Calculated properties

Task: estimate the PBEsol result for rhombohedral Sc2AlGaO6 (No. 146).
Answer: atomic volume 10.2 Å^3/atom

Q: What does PBE0 give for monoclinic PbWO5 (No. 6)?
A: The theoretical energy band gap is 2.95 eV.

Q: What does r2SCAN give for zinc-blende tin carbide (-1.6% uniaxial strain along [110])?
A: The theoretical energy band gap is 0.99 eV.

Q: What does PBE+D3 give for rhombohedral InAlP2 (No. 160) (on the lattice of GaAlP2)?
A: The harmonic average of the effective mass of holes over crystal directions is 0.298 m_0.

Q: What does GFN1-xTB (tight binding) give for orthorhombic WMo3S8 (No. 25) (remark: doubtful: it relaxed to a cell whose proportions differ from the given one's by over 8%)?
A: The bulk modulus is 56 GPa.

Q: What does Stillinger-Weber (force field) give for trigonal Cd2Hg2S3Se (No. 156) (+2% biaxial strain in the (10-10) plane)?
A: The energy relative to the unstrained structure is 7.063 meV/atom and the mean in-plane normal stress in the tension-positive convention is 2.168 GPa.

Q: What does PW91 give for TiVGa5 (Pmc21) (+1% biaxial strain in the (010) plane)?
A: The electronic DOS in a window of about ±0.4 eV centered on the Fermi energy is 0.505 states/eV per atom.

Task: estimate the PBEsol result for monoclinic InSn (No. 12).
Answer: ΔHf 0.00 eV atom⁻¹

Q: What does LDA give for cubic CsBiO3 (No. 221) (-2.4% uniaxial strain along [001], other dimensions held) (remark: doubtful)?
A: The electronic DOS in a window of about ±0.2 eV centered on the Fermi energy is 0.642 states/eV per atom.

Q: What does rSCAN give for tetragonal scandium niobate (No. 115)?
A: The harmonic average of the effective mass of holes over crystal directions is 1.305 m_0.

Q: What does GW (G₀W₀@PBE) give for trigonal Al3AsSb2 (No. 156) (-3% biaxial strain in the (10-10) plane)?
A: The theoretical energy band gap is 0.94 eV.

Task: estimate the PW91 result for MgCu2-type lanthanum dialuminide (remark: doubtful: it includes the strain energy of another functional's geometry).
Answer: ΔHf -0.50 eV atom⁻¹
Measurements on it find a formation enthalpy of -150.62 kJ/mol (298 K).

Q: What does GW (G₀W₀@PBE) give for wurtzite aluminum nitride (No. 186) (-1.5% uniaxial strain along [11-20])?
A: The theoretical energy band gap is 5.62 eV.
In experiments on unstrained AlN (adamantine, P63mc), the band gap is 6.2 eV (300 K).

Task: estimate the WC result for D03 triiron aluminide (at 10 GPa).
Answer: net spin moment 1.33 μ_B/atom
When Fe3Al (Fm-3m) at ambient pressure is measured, the saturation moment per atom is 1.3 μB.

Q: What does PBEsol give for monoclinic Cu2GaAlO4 (No. 7)?
A: The calculated density is 5.289 g cm⁻³, the ⟨dNN⟩ is 1.839 Å, the lattice parameter a is 5.369 Å, the b is 6.387 Å, the unit cell dimension c is 5.269 Å and the β (conventional cell) is 90.42 °.

Q: What does PBEsol give for cubic tellurium (No. 221) (-3.6% biaxial strain in the (001) plane)?
A: The mean in-plane normal stress in the tension-positive convention is -4.515 GPa.